First-principles data

crystal & space group & method & average atomic basin volume of lithium from Bader analysis [Å3] & average atomic basin volume of yttrium from Bader analysis [Å3] & average atomic basin volume of rhodium from Bader analysis [Å3] \\
\hline
LiY$_{3}$Rh$_{2}$ & P$\bar{3}$m1, no. 164 & r2SCAN & 3.8 & 17.3 & 34.8 \\